First-principles data

At the GGA-PBEsol level, cubic Pa1 S1 (Fm-3m) shows a ρ(300 K) of 11.0 micro-ohm cm.

At the r²SCAN level, HfTiOs2 (P4/mmm) shows a ρ(300 K) of 4.5 micro-ohm cm.

At the GGA-PBEsol level, CaMg2Cu2 (I4/mmm) shows a ρ(300 K) of 6.5 micro-ohm cm.

At the GGA-PBEsol level, tetragonal Bi2 Cs1 H1 Ti2 (P4/mmm) shows a ρ(300 K) of 24.5 micro-ohm cm.

According to r²SCAN, tetragonal Be1 Pt3 (P4/mmm) has a ρ(300 K) of 9.0 micro-ohm cm.

According to GGA-PBEsol, rhombohedral N1 O1 Sc2 (R-3m) has a ρ(300 K) of 10.4 micro-ohm cm.

At the GGA-PBEsol level, hexagonal Ba2 Br1 Ir1 Ni1 (P-6m2) shows a ρ(300 K) of 96.1 micro-ohm cm.

At the r²SCAN level, HoHg (Pm-3m) shows a ρ(300 K) of 33.1 micro-ohm cm.

At the GGA-PBEsol level, tetragonal Ga1 Nb1 Zn2 (P4/mmm) shows a ρ(300 K) of 6.9 micro-ohm cm.

At the GGA-PBEsol level, cubic Ge4 Ir4 Sr3 (I-43m) shows a ρ(300 K) of 130.8 micro-ohm cm.

At the GGA-PBEsol level, rhombohedral Ba2 Pt1 (R-3m) shows a ρ(300 K) of 22.7 micro-ohm cm.

At the GGA-PBEsol level, cubic Nb2 Os1 Tc1 (Fm-3m) shows a ρ(300 K) of 28.1 micro-ohm cm.

According to GGA-PBEsol, hexagonal B4 Na1 Ta1 (P6/mmm) has a ρ(300 K) of 9.5 micro-ohm cm.

According to r²SCAN, cubic H1 Mg1 Pd3 (Pm-3m) has a ρ(300 K) of 29.1 micro-ohm cm.

At the GGA-PBEsol level, hexagonal La1 Zn5 (P6/mmm) shows a ρ(300 K) of 30.2 micro-ohm cm.

At the r²SCAN level, orthorhombic Al3 La1 Ni2 (Cmcm) shows a ρ(300 K) of 23.1 micro-ohm cm.

According to GGA-PBEsol, tetragonal H4 Hf1 Ta1 (P4/mmm) has a ρ(300 K) of 23.6 micro-ohm cm.

At the r²SCAN level, tetragonal Cu1 Li1 Pd2 (P4/mmm) shows a ρ(300 K) of 3.9 micro-ohm cm.

At the r²SCAN level, Pt5SnSi (P4/mmm) shows a ρ(300 K) of 17.9 micro-ohm cm.

At the r²SCAN level, hexagonal Al3 La1 Pd2 (P6/mmm) shows a ρ(300 K) of 15.6 micro-ohm cm.

According to GGA-PBEsol, hexagonal La1 N2 Zr1 (P6_3/mmc) has a ρ(300 K) of 20.2 micro-ohm cm.

According to GGA-PBEsol, tetragonal Co1 Ga5 Lu1 (P4/mmm) has a ρ(300 K) of 12.7 micro-ohm cm.

According to r²SCAN, cubic In1 N1 Y3 (Pm-3m) has a ρ(300 K) of 25.1 micro-ohm cm.

At the GGA-PBEsol level, tetragonal Cu2 Na1 P2 (I4/mmm) shows a ρ(300 K) of 10.2 micro-ohm cm.

According to r²SCAN, NiGaSi (F-43m) has a ρ(300 K) of 7.4 micro-ohm cm.

At the GGA-PBEsol level, orthorhombic TiGe2 (titanium digermanide) (Cmcm) shows a ρ(300 K) of 24.4 micro-ohm cm. In experiments on TiGe2 (Fddd), the resistivity is 20 μΩ cm.

At the r²SCAN level, trigonal H1 N2 Ti3 (P-3m1) shows a ρ(300 K) of 72.5 micro-ohm cm.

At the GGA-PBEsol level, orthorhombic Al2 Ba3 Si2 (Immm) shows a ρ(300 K) of 112.4 micro-ohm cm.

According to r²SCAN, CaThBe2Si2 (P-3m1) has a ρ(300 K) of 23.6 micro-ohm cm.

According to r²SCAN, orthorhombic Cu4 Ga1 La1 (Cmmm) has a ρ(300 K) of 19.7 micro-ohm cm.

At the r²SCAN level, cubic Br3 Ga1 La3 (Pm-3m) shows a ρ(300 K) of 35.2 micro-ohm cm.

According to r²SCAN, hexagonal B4 Sc1 Th1 (P6/mmm) has a ρ(300 K) of 14.1 micro-ohm cm.